{"formula": "Ru₅Pt₃Ag₂", "sg": "Cmmm", "case": "-3% axial strain in the [100] direction", "xc": "PBE", "mean atomic volume [Å^3/atom]": 14.9}
{"formula": "Pb₂TiO₄", "sg": "I4/mmm", "xc": "PBEsol", "mean atomic volume [Å^3/atom]": 13.8}
{"formula": "PtS2", "case": "sheet", "xc": "WC", "remark": "without LO-TO splitting", "highest optical phonon frequency at Γ [1/cm]": 335}
{"formula": "MoSeS", "sg": "P-3m1", "case": "-1.6% biaxial strain in the (0001) plane", "xc": "GLLB-SC", "calculated lowest direct band-gap energy E_dir [eV]": 1.268}
{"formula": "TaW₂ReSe₈", "sg": "Pmm2", "case": "-0.8% axial strain in the [001] direction", "xc": "PBE+D3(BJ)", "density of states within about 0.4 eV of the Fermi energy [states/eV per atom]": 0.377, "DOS spin polarization near EF [%]": 4.68, "ΔE vs. the undeformed cell [meV/atom]": 0.552, "uniaxial stress σ (positive in tension) [GPa]": -1.196}
{"formula": "InBNP", "sg": "P3m1", "xc": "rev-vdW-DF2", "density of states within about 0.2 eV of the Fermi energy [states/eV per atom]": 0.223, "⟨vF⟩ [10⁵ m/s]": 9.028}
{"formula": "CuAu-I ordered InGaAs₂", "case": "-0.75% (001) biaxial strain", "xc": "SevenNet-l3i5 (machine-learned potential)", "mean atomic volume [Å^3/atom]": 26.5}
{"formula": "HgTi₃", "sg": "Pm3̄m", "xc": "LDA", "density ρ [g/cm^3]": 8.689, "mean nearest-neighbor separation [angstrom]": 2.854, "unit-cell edge length a [angstrom]": 4.037, "average Ti-site bond length (12 nearest neighbors) [angstrom]": 2.854, "lab value": "a = 4.165 Å (Cu3Au type, high-temperature form)"}
{"formula": "cubic BaZrO₃", "case": "+1.5% biaxial strain in (001), no Poisson relaxation", "xc": "LDA", "minimum optical phonon frequency ω_min at the Γ point (imaginary modes negative) [1/cm]": 85.20, "average high-frequency dielectric constant": 4.930, "lab value": "unstrained BaZrO3 (Pm-3m): electronic permittivity 4"}
{"formula": "HfSn₃S₈", "sg": "P4̄m2", "xc": "PBE", "density ρ [g/cm^3]": 4.676, "mean nearest-neighbor separation [angstrom]": 2.503, "unit-cell edge length a [angstrom]": 4.269, "lattice parameter c [angstrom]": 15.41, "average Sn-site bond length (4 nearest neighbors) [angstrom]": 2.522}
{"formula": "bct Sn", "sg": "I4/mmm", "case": "+1.2% (110) biaxial strain", "xc": "LDA", "calculated band gap Eg [eV]": 0.00, "lab value": "unstrained Sn (α (gray tin)): band gap 0.0 eV"}
{"formula": "TiHfCN", "sg": "P4/mmm", "case": "+1% (001) biaxial strain", "xc": "r²SCAN", "calculated band gap Eg [eV]": 0.00}
{"formula": "Ba₃Ti₂SnO₉", "sg": "Amm2", "case": "ε = +2.4% along [001], all other strain components zero", "xc": "PBE", "mean nearest-neighbor separation [angstrom]": 2.143, "minimum distance from Ti to its nearest neighbors [angstrom]": 1.882, "first-shell Ti bond distance (max.) [angstrom]": 2.276}
{"formula": "Cs₂CaH₂Cl₂", "sg": "P4/mmm", "xc": "r2SCAN+D3(BJ)", "remark": "doubtful", "reciprocal of the direction-averaged inverse hole effective mass [m₀]": 3.586}
{"formula": "beta-quartz SiO₂", "case": "-1.5% axial strain in the [0001] direction", "xc": "PBE", "mean lateral strain ε_lat [%]": 0.614}
{"formula": "Pb₃Se₂Te", "sg": "C2/c", "xc": "PBE", "mean atomic volume [Å^3/atom]": 31.7}
{"formula": "Ba₃ZrSn₂O₉", "sg": "P4/mmm", "xc": "rigid-ion Morse (force field)", "mean atomic volume [Å^3/atom]": 14.3}
{"formula": "Ti₃Ta₃Al₂C₄", "sg": "P3m1", "xc": "TPSS", "density of states within about 0.4 eV of the Fermi energy [states/eV per atom]": 0.356}
{"formula": "Pt₂GeSi", "sg": "Pmc2₁", "case": "+1% (001) biaxial strain", "xc": "MACE-MPA-0 (machine-learned potential)", "mean atomic volume [Å^3/atom]": 16.1}
{"formula": "WSn₂", "sg": "P6₄22", "xc": "PBE", "unit-cell edge length a [angstrom]": 5.247, "lattice parameter c [angstrom]": 7.523, "density ρ [g/cm^3]": 11.70, "mean nearest-neighbor separation [angstrom]": 2.924}
{"formula": "CdSnO₂", "sg": "P4/nmm", "xc": "LDA", "enthalpy of formation [eV/atom]": -1.28}
{"formula": "PdNiP", "sg": "P6̄2m", "xc": "PBEsol", "enthalpy of formation [eV/atom]": -0.54}
{"formula": "InGa₃AlSb₅", "sg": "Imm2", "xc": "PBE", "unit-cell edge length a [angstrom]": 4.469, "b [angstrom]": 4.471, "lattice parameter c [angstrom]": 31.38, "density ρ [g/cm^3]": 5.084, "mean nearest-neighbor separation [angstrom]": 2.717, "minimum distance from In to its nearest neighbors [angstrom]": 2.832}
{"formula": "Cd4S3Se", "sg": "P3m1", "xc": "PBE", "mean atomic volume [Å^3/atom]": 26.8}
{"formula": "cubic perovskite SrNbO₃", "sg": "Pm3̄m", "xc": "MACE-MPA-0 (machine-learned potential)", "enthalpy of formation [eV/atom]": -2.91}
{"formula": "TiSi2", "sg": "Immm", "xc": "PBE+SOC", "density of states within about 0.2 eV of the Fermi energy [states/eV per atom]": 0.457, "⟨vF⟩ [10⁵ m/s]": 5.970}
{"formula": "CoNiGe4", "sg": "R-3m", "xc": "PET-OMat-S (machine-learned potential)", "enthalpy of formation [eV/atom]": -0.16}
{"formula": "SC16 GaAs", "sg": "Pa-3", "xc": "GFN1-xTB (tight binding)", "bulk elastic modulus [GPa]": 53, "lab value": "GaAs (F-43m): bulk modulus 75.5 GPa (300 K, adiabatic)"}
{"formula": "SmNi9Pb2", "sg": "I41/amd", "xc": "PBE", "mean atomic volume [Å^3/atom]": 14.7}
{"formula": "Hf3TiAlSi3", "sg": "Pm", "xc": "LDA", "density of states within about 0.2 eV of the Fermi energy [states/eV per atom]": 0.407}
{"formula": "TiTaAl₂", "sg": "P2/m", "xc": "PBE", "enthalpy of formation [eV/atom]": -0.14}
{"formula": "GeSb", "sg": "Fm3̄m", "case": "+2% (001) biaxial strain", "xc": "r²SCAN", "⟨vF⟩ [10⁵ m/s]": 14.35, "ΔE vs. the undeformed cell [meV/atom]": 10.41, "average in-plane stress (tensile positive) [GPa]": 3.165}